r²SCAN run on cesium thallium chloride Cs4TlCl5 in I4, (110) surface, d_slab = 22.7 Å finished: surface energy = 0.17 J/m2
PBEsol run on (110) Ga2AsBi surface in I-42d, d_slab = 14.9 Å finished: electron affinity = 4.16 eV
SevenNet-l3i5+D3(BJ) (machine-learned potential) run on ordered W0.25Mo0.75S0.75Se1.25 in Pm, P_S (site 1 of 3), 1/6 substitution finished: substitution energy = 0.99 eV
HSE06 run on VWFe2 intermetallic, film, in (110) orientation,, ca. 8 Å thick finished: work function = 4.73 eV
LDA run on VIr2 intermetallic in I4_1/amd, (101) surface, d_slab = 7.4 Å finished: work function = 4.53 eV
HSE06 run on TlCdBr3 in Pnma, (010) surface, 8.2 Å film (remark: doubtful: a label or description may not fit the structure that was computed) finished: electron affinity = 2.57 eV
r2SCAN+SOC run on BaAgSn intermetallic in P4/nmm, (100) surface, d_slab = 7.3 Å finished: surface energy = 0.63 J/m2
MS0 run on BaAu2AgGa intermetallic in I-4m2, neutral V_Au, supercell size: 25 atoms, reference: pure elements (remark: doubtful: it includes the strain energy of another functional's geometry) finished: defect formation energy = 0.75 eV
PBEsol run on PtNi3Cu2Al4 intermetallic in P3m1, (11-20) surface, d_slab = 6.0 Å finished: surface energy = 1.70 J/m2
r2SCAN+rVV10 run on ScGe2BiSe5 in P3m1, Li_Ge (site 2 of 2), 1/8 substitution finished: density of states within about 0.4 eV of the Fermi level = 0.129 states/eV per atom
r²SCAN run on barium strontium rhodium oxide BaSr2RhO5 in Immm finished: energy of formation = -2.38 eV/atom
r²SCAN run on TiPtO4 in I41md finished: lattice constant a = 6.497 Å, lattice constant c = 6.086 Å, density = 7.936 g/cm³, mean distance to the nearest neighbour = 1.947 Å, mean distance from O to its 3 nearest neighbours = 1.981 Å
PBEsol run on PdAuAg intermetallic in C2 finished: bulk modulus = 166 GPa
PBEsol run on Hg3Se2Te in Cc, As_Te, 1/6 substitution finished: substitution energy = 0.89 eV
r2SCAN+rVV10 run on vanadium sulfide V5S8 in C2/m, Au_S (site 2 of 3), 1/16 substitution finished: net spin moment of the cell = 19 μB, largest spin moment on one atom = 2.000 μB
LDA run on SrRh2Ga2 intermetallic in I4/mmm finished: density of states within about 0.2 eV of the Fermi level = 0.325 states/eV per atom
PBEsol run on Ta3Pd in Pm-3n, neutral C interstitial, 32-atom cell finished: density of states within about 0.4 eV of the Fermi level = 0.895 states/eV per atom
PBEsol run on SrTl in Pm-3m, (110) surface, 8.5 Å film finished: work function = 3.28 eV
LDA run on strontium iodide SrI2 in R-3m, ultrathin sheet, 2 monolayers finished: mean electron mass = 0.56 m_e
HLE17 run on BeZnS2 in Pmn21, (010) surface, 7.2 Å film finished: ionization energy = 7.53 eV
PBEsol run on Heusler TiCu2Al, Ag_Al, 1/8 substitution finished: density of states within about 0.4 eV of the Fermi level = 0.401 states/eV per atom
HSE06 run on cesium aluminum hydride CsAlH2 in Cmcm finished: volume = 24.1 Å³/atom
PBEsol run on HfIr2Ga in Fmmm finished: elastic Debye temperature = 317.3 K
BEEF-vdW run on ordered SrAg2Sb0.5As1.5 in C222, P_As (8-fold site), 1/9 substitution (remark: doubtful: it includes the strain energy of another functional's geometry) finished: substitution energy = 0.40 eV
HSE03 run on (100) SrBe2PAs surface in I4mm, d_slab = 7.4 Å (remark: doubtful: it includes the strain energy of another functional's geometry) finished: surface energy = 0.65 J/m2
r²SCAN run on titanium vanadium telluride Ti3VTe8 in R-3m, ultrathin sheet, thickness 1 layer (remark: doubtful: it includes the strain energy of another functional's geometry) finished: energy of formation = -0.71 eV/atom
r²SCAN run on vanadium ruthenium germanide VRu4Ge3 in I4/mmm, (100) surface, d_slab = 6.3 Å finished: mean distance to the nearest neighbour = 2.501 Å, distance between the film's outermost nuclei = 4.787 Å, shortest distance between two atoms = 2.453 Å
HSE06 run on CsRb2MgBr5 in Immm, (100) surface, 10.5 Å film finished: ionization energy = 6.02 eV
LDA run on (100) Pb3Sn2S3Se2 surface in I4mm, d_slab = 8.4 Å (remark: doubtful: it includes the strain energy of another functional's geometry) finished: surface energy = 0.38 J/m2
LDA run on Mg3Y3PtCuAl in P3, neutral V_Y, 27 atoms per supercell finished: density of states within about 0.4 eV of the Fermi level = 0.736 states/eV per atom
BEEF-vdW run on SrZn2InGa intermetallic in I4mm (remark: doubtful: it includes the strain energy of another functional's geometry) finished: energy of formation = -0.28 eV/atom
BEEF-vdW run on MoIr3 intermetallic in P6_3/mmc, Sb_Mo, 1/6 substitution finished: substitution energy = 1.77 eV